Within r²SCAN+rVV10, half-Heusler HfIrBi (F-43m, #216) is found to have a crystal density of 14.73 g/cc, a signed distance to the hull of all other phases (positive above) of -4 meV atom⁻¹, an atomization energy per atom of 6.31 eV atom⁻¹ and a DOS at the Fermi level of 0.00 per eV per atom.
Within r2SCAN meta-GGA, lanthanum rhodium palladium boride (La2Rh5PdB4) (Pmmm, #47) is found to have a rigidity modulus of 99 GPa and a tensile modulus of 256 GPa.